Computed values

orthorhombic TiVSi4 in F222, No. 22; WC; density of states within about 0.2 eV of the Fermi level 0.327 states/eV per atom